| Formula | Space group | System | Theory | Remark | Result |
|---|---|---|---|---|---|
| W | Im-3m | under a constant hydrostatic pressure of 8 GPa, in tension along [111], other stresses relaxed, stress and strain counted from the hydrostatic state | r2SCAN | - | length of the most stretched W–W bond at 27.5% tensile strain 3.470 angstrom |
| amorphous Ga-Zn oxide (Ga:Zn = 1:1) | - | Zn atom (neighbours O at 1.86, 1.92 and 1.97 Å; nearest metal Zn at 2.84 Å; 1.97 Å from the defect) at an O vacancy (charge +1; the missing O was bonded to 1 Ga and 3 Zn; nearest metals Zn at 1.9 Å, Zn at 2.0 Å, Zn at 2.1 Å, Ga at 2.1 Å and Ga at 3.2 Å) | r2SCAN | not checked against measurements; a learned potential made the glass; the isotropic part lacks core polarization; this form is never the stable one in HSE06 | isotropic value of the ⁶⁷Zn hyperfine A tensor 41.1 MHz; ⁶⁷Zn hyperfine coupling A_xx (smallest-magnitude principal value) 35.6 MHz; ⁶⁷Zn hyperfine principal value (intermediate in magnitude) 38.8 MHz; largest-magnitude principal value of the ⁶⁷Zn hyperfine tensor 49.0 MHz |
| surface reaction BH(ads) → B(ads) + H(ads) on Mo(321) | - | - | rev-vdW-DF2 | - | transition-state B–H bond length for the bond being broken 1.79 angstrom; magnitude of the imaginary vibrational wavenumber at the saddle point, slab kept rigid 749 1/cm; net Bader charge of the adsorbate at the transition state -0.94 e; ZPE difference between transition state and initial state -0.07 eV |
| wurtzite AlN with Y on 8.33% of the cation sites | - | (0001) film at -3% biaxial strain, one quasi-random Al44Y4N48 cell | r2SCAN | not checked against measurements | lattice constant a 3.075 angstrom; unit-cell parameter c 5.129 angstrom |
| cluster of 5 W atoms on Cu(111) | - | most stable configuration found, no reaction with the surface | r2SCAN+rVV10 | this method missed its lab check | island binding energy per atom with respect to well-separated adatoms (> 0 if bound) 2.56 eV; E/atom above the bulk metal 2.65 eV; cohesive energy per atom of the adsorbed cluster, including its bonding to the surface, vs. free atoms (positive = bound) 5.70 eV; splitting energy into 3-atom + 2-atom adsorbed clusters 3.13 eV |
| amorphous HfO₂ with 6.7×10¹⁴ OH/cm² | - | reaction O-H* + Ru(EtCp)(dmpd) → O-Ru(dmpd)* + EtCpH (Ru(EtCp)(dmpd) = (2,4-dimethylpentadienyl)(ethylcyclopentadienyl)ruthenium), supercell area of 1.19 nm² | rev-vdW-DF2//r2SCAN+rVV10 | not checked against measurements; one patch of a glass that a learned potential made | reaction energy with the products still adsorbed, referenced to the separated reactants 0.13 eV; reaction energy from the separated reactants to the separated products 0.83 eV; desorption energy E_des of the gas-phase product 0.70 eV |
| isolated system of one neutral phosphorus atom and one neutral indium atom | - | lowest-energy electronic solution found, vs. two non-interacting atoms | scalar-relativistic LDA | not checked against measurements | pair interaction energy at an interatomic distance of 1.2 Å 44.68 eV; pair interaction energy at an interatomic distance of 1.3 Å 28.84 eV; pair interaction energy at an interatomic distance of 1.4 Å 18.26 eV; pair interaction energy at an interatomic distance of 1.5 Å 11.07 eV; pair interaction energy at an interatomic distance of 1.6 Å 6.188 eV; pair interaction energy at an interatomic distance of 1.8 Å 0.763 eV |
| amorphous Ir₆₅O₃₅ (a-Ir₆₅O₃₅) | - | generated by melt quenching | r2SCAN on PBEsol geometries | its elements have begun to separate, so it may depend on the cell's size; a learned potential made the glass | density of states at the Fermi level 0.78 states/(eV atom) |
| isolated system of one neutral sodium atom and one neutral rhenium atom | - | sign convention: + for a positive Re end, state: lowest found | scalar-relativistic r2SCAN | - | μ at 0.6 Å separation 0.19 D; μ at 0.7 Å separation 0.53 D; μ at 0.8 Å separation 0.42 D; μ at 0.9 Å separation 0.93 D; μ at 1 Å separation -3.65 D; μ at 1.1 Å separation -3.10 D |
| Mg+Ta co-substituted rocksalt AlN (cation-site fractions: 8.33% Mg, 4.17% Ta) | - | fully relaxed, single Al₄₂Mg₄Ta₂N₄₈ SQS | r2SCAN+rVV10 | - | volume per cation site 17.00 Å3 |
| monoclinic zirconia | No. 14 | Ge_Zr, charge -1, spin 1/2, about C1 symmetry, nucleus: O with 3 Zr at 2.10 to 2.17 Å, 2.57 Å from the atom with the most spin | HSE06 | this charge is never the stable one | integrated p spin density inside the atomic PAW sphere 0.046 electrons |
| bare Ru(0001) slab | - | C atom (bonded to 3 H and C; one of 2 alike) of intact adsorbed AlMe2(OiPr), surface coverage 0.99 nm⁻² | PBEsol ΔSCF on r2SCAN+rVV10 geometries | not checked against measurements; at best metastable, as a reacted form is lower | core-level C 1s binding-energy shift (relative to C bonded to 3 H and C in gaseous AlMe2(OiPr), after adding the adsorbate-free surface's work function) -0.48 eV |
| AlN(10-10), with one OH on each top Al and one H on each top N, after replacing 1.1 OH per nm² by F | - | reaction OH(surface) + 1/2 F2(g) → F(surface) + 1/2 O2(g) + 1/2 H2(g), 0.93 nm² cell | RPBE//r2SCAN+rVV10 | not checked against measurements; the starting surface has a lower form | average reaction energy from zero to this coverage -0.85 eV |
| gas-phase reaction MgCpI → MgCp + I | - | - | a collision-limit estimate on ωB97M-V//PBE0-D3(BJ) | not checked against measurements | log10 of an upper bound on the high-pressure rate constant in s⁻¹ at 200 °C -21.5; log10 of an upper bound on the high-pressure rate constant in s⁻¹ at 300 °C -14.9; log10 of an upper bound on the high-pressure rate constant in s⁻¹ at 400 °C -10.2 |
| amorphous In-Ga-Zn oxide (In:Ga:Zn = 3:1:1) | - | O atom (bonded to 4 In at 2.12 to 2.35 Å), defect-free, quenched sample 2 | r2SCAN with semicore states | such values missed their lab check; a learned potential made the glass | ¹⁷O quadrupolar coupling constant C_Q 1.30 MHz |
| gas-phase dissociation n-C3F7OCH3 → C2F5 + CH3OCF2 | - | parent molecule: heptafluoropropyl methyl ether | r2SCAN-D4//ωB97X-D3(BJ) | not checked against measurements | BDE at 0 K 3.57 eV |